HSE06 predicts that Sb4N6S in Pnnm has a compression modulus of 44 GPa.
MS1 predicts that Ni2Cr in Fmmm has a computed energy gap of 0.0 eV.